Calculated properties

ordered BaY2Se2.5S0.5 (C2/m) by SevenNet-l3i5 (machine-learned potential) -> speed of sound (shear waves, polycrystal) 2.339 km/s, elastic-constant Debye temperature TD 258.6 K
MgCd2ZnTe2S2 (Cmm2) by PET-OMAD-S (machine-learned potential) -> speed of sound (shear waves, polycrystal) 1.869 km/s, elastic-constant Debye temperature TD 208.0 K
NiCu3Pd4Mn (Fmm2) by MACE-MPA-0 (machine-learned potential) -> speed of sound (shear waves, polycrystal) 2.472 km/s, elastic-constant Debye temperature TD 344.3 K
Be2MgTe3 (Cc) by PBEsol -> speed of sound (shear waves, polycrystal) 2.332 km/s, elastic-constant Debye temperature TD 263.4 K
MoO3 (molybdic anhydride) (P4/nmm) by r2SCAN -> speed of sound (shear waves, polycrystal) 4.239 km/s, elastic-constant Debye temperature TD 577.3 K; vs lab value: MoO3 (Pnma): Debye temperature = 340 K (calorimetric, specific heat)
ordered BaMgSi0.5Ge0.5 (Pmc21) by MACE-MPA-0 (machine-learned potential) -> speed of sound (shear waves, polycrystal) 2.080 km/s, elastic-constant Debye temperature TD 225.7 K
Sr2Ni3Pd3Sn (P1) by PET-OMat-S (machine-learned potential) -> speed of sound (shear waves, polycrystal) 1.859 km/s, elastic-constant Debye temperature TD 233.5 K
Tl2MgSiTe3Se (Cm) by r2SCAN -> speed of sound (shear waves, polycrystal) 1.405 km/s, elastic-constant Debye temperature TD 147.5 K
GaY2La3Se4 (Cm) by PET-OMAD-S (machine-learned potential) -> speed of sound (shear waves, polycrystal) 1.977 km/s, elastic-constant Debye temperature TD 221.9 K
ordered Mg0.125Zn0.5Cd0.375S0.25Se0.25Te0.5 (P1) by MACE-MPA-0+D3(BJ) (machine-learned potential) -> speed of sound (shear waves, polycrystal) 1.828 km/s, elastic-constant Debye temperature TD 203.4 K
Ta8Cd2C4AsP (Imm2) by PET-MAD-S 1.6 (machine-learned potential) -> speed of sound (shear waves, polycrystal) 2.610 km/s, elastic-constant Debye temperature TD 352.6 K
Sc6Bi2SbSe3 (C2/m) by r2SCAN -> speed of sound (shear waves, polycrystal) 2.698 km/s, elastic-constant Debye temperature TD 312.0 K
Ti6Ni3AgAl2 (I4mm) by PBEsol -> speed of sound (shear waves, polycrystal) 2.732 km/s, elastic-constant Debye temperature TD 375.2 K
TiLiNaF6 (P312) by PBEsol -> speed of sound (shear waves, polycrystal) 3.019 km/s, elastic-constant Debye temperature TD 443.3 K
ZrTi5Ga2C2 (Amm2) by SevenNet-l3i5 (machine-learned potential) -> speed of sound (shear waves, polycrystal) 3.035 km/s, elastic-constant Debye temperature TD 411.3 K
SnAu6Ag2 (Immm) by PET-OMAD-S (machine-learned potential) -> speed of sound (shear waves, polycrystal) 1.106 km/s, elastic-constant Debye temperature TD 144.2 K
BaSrSi4 (P2/m) by PBEsol -> speed of sound (shear waves, polycrystal) 3.137 km/s, elastic-constant Debye temperature TD 359.9 K
Pb6AgZnLa10 (P-31m) by PBEsol -> speed of sound (shear waves, polycrystal) 1.636 km/s, elastic-constant Debye temperature TD 173.8 K
Mg6In2Ga (Immm) by MACE-MPA-0 (machine-learned potential) -> speed of sound (shear waves, polycrystal) 1.864 km/s, elastic-constant Debye temperature TD 221.2 K
MgCd2ZnS3Te (Pm) by PBEsol -> speed of sound (shear waves, polycrystal) 2.014 km/s, elastic-constant Debye temperature TD 231.2 K, mh* (harmonic average over directions) 0.313 m_0
Cd2Zn4S2TeSe3 (Cm) by PET-MAD-S 1.6 (machine-learned potential) -> speed of sound (shear waves, polycrystal) 2.159 km/s, elastic-constant Debye temperature TD 247.7 K
ordered TiV2Mo0.5W0.5Si2 (Cm) by r2SCAN -> speed of sound (shear waves, polycrystal) 2.738 km/s, elastic-constant Debye temperature TD 382.6 K
Ta2TiSi2Ge4 (C2) by PET-MAD-S 1.6 (machine-learned potential) -> speed of sound (shear waves, polycrystal) 3.511 km/s, elastic-constant Debye temperature TD 464.5 K
ordered ZnGa1.5Al1.25In0.25 (C2/m) by MACE-MPA-0 (machine-learned potential) -> speed of sound (shear waves, polycrystal) 1.135 km/s, elastic-constant Debye temperature TD 147.9 K